First-principles data

Crystal, Case, Method, Remark, Log10 of the rate constant of the reaction from the adsorbed state in s⁻¹ (250 °C)
amorphous HfO2 surface bearing 6.7 OH groups per nm², "reaction [C4H9S]* + GaMe3 → Me* + [C4H9S]GaMe2 (GaMe3 = trimethylgallium) at a full inhibitor layer of butanethiol (bound by BuSH + OH* → C4H9S* + H2O; 3.3 per nm²), 1.19 nm² cell, gas at 10 Pa", transition-state theory on rev-vdW-DF2//r2SCAN+rVV10, "not checked against measurements; from a constrained structure, not a true saddle; one patch of a glass that a learned potential made; the products lie above the transition state; with estimated vibrations", 1.2